{"compound": "Mn2Fe5Co", "space_group": "R3m", "system": "(11-20) face, 6.0 Å thick", "method": "PBEsol", "remark": "doubtful", "average nearest-neighbor distance [Å]": 2.363, "slab thickness d between the centres of the outermost atoms [Å]": 5.078, "shortest nearest-neighbor distance [Å]": 2.331}
{"compound": "Ti3In", "space_group": "Fm-3m", "system": "(1 1 0) face, 9.3 Å thick", "method": "PBEsol", "average nearest-neighbor distance [Å]": 2.746}
{"compound": "TiPd2", "space_group": "I4/mmm", "system": "(0 0 1) face, 17.2 Å thick", "method": "r²SCAN", "average nearest-neighbor distance [Å]": 2.665, "slab thickness d between the centres of the outermost atoms [Å]": 15.74, "shortest nearest-neighbor distance [Å]": 2.645}
{"compound": "Rh3Zn2Al", "space_group": "Cmmm", "system": "(0 1 0) face, 18.9 Å thick", "method": "r²SCAN", "average nearest-neighbor distance [Å]": 2.560, "slab thickness d between the centres of the outermost atoms [Å]": 16.98, "shortest nearest-neighbor distance [Å]": 2.541}
{"compound": "LiNbO3-type MgTiO3", "space_group": "R3c", "system": "(11-20) surface, 10.1 Å film", "method": "HSE06", "average nearest-neighbor distance [Å]": 1.868, "slab thickness d between the centres of the outermost atoms [Å]": 9.413, "shortest nearest-neighbor distance [Å]": 1.710}
{"compound": "MgCdSSe", "space_group": "Pmn21", "system": "(100) surface, 6.2 Å film", "method": "HSE06", "average nearest-neighbor distance [Å]": 2.459, "slab thickness d between the centres of the outermost atoms [Å]": 4.646, "shortest nearest-neighbor distance [Å]": 2.367}
{"compound": "Pb6Se5", "space_group": "C2/m", "system": "(0 1 0) face, 12.6 Å thick", "method": "r²SCAN", "average nearest-neighbor distance [Å]": 2.884, "slab thickness d between the centres of the outermost atoms [Å]": 10.84, "shortest nearest-neighbor distance [Å]": 2.860}
{"compound": "potassium manganese trichloride", "space_group": "P4/mbm", "system": "(1 0 0) face, 6.9 Å thick", "method": "HSE06", "remark": "not the ground state", "average nearest-neighbor distance [Å]": 2.572, "slab thickness d between the centres of the outermost atoms [Å]": 6.138, "shortest nearest-neighbor distance [Å]": 2.343}
{"compound": "Fe2NiAs", "space_group": "I4/mmm", "system": "(1 0 0) face, 3.5 Å thick", "method": "r²SCAN", "average nearest-neighbor distance [Å]": 2.388, "slab thickness d between the centres of the outermost atoms [Å]": 2.533, "shortest nearest-neighbor distance [Å]": 2.353}
{"compound": "LiEuO2", "space_group": "Pnma", "system": "(1 0 0) face, 16.9 Å thick", "method": "PBEsol", "average nearest-neighbor distance [Å]": 1.940, "slab thickness d between the centres of the outermost atoms [Å]": 15.76, "shortest nearest-neighbor distance [Å]": 1.731}
{"compound": "Ga2AlAsSe3", "space_group": "Cm", "system": "(0 1 0) face, 3.9 Å thick", "method": "HSE06", "average nearest-neighbor distance [Å]": 2.329, "slab thickness d between the centres of the outermost atoms [Å]": 3.027, "shortest nearest-neighbor distance [Å]": 2.302}
{"compound": "plutonium(III) bromide", "space_group": "Cmcm", "system": "sheet, N = 2 layers", "method": "rVV10", "average nearest-neighbor distance [Å]": 2.978, "thickness between the outermost atoms [Å]": 10.95, "average layer spacing d_avg [Å]": 6.444}